Ti2Ge2O5 (P-4m2) by r2SCAN+U => energy of formation -2.47 eV per atom
manganese(II) oxide (P42/mnm) by r2SCAN+U => lead of the best altermagnetic order over the best other -3.6 meV per magnetic atom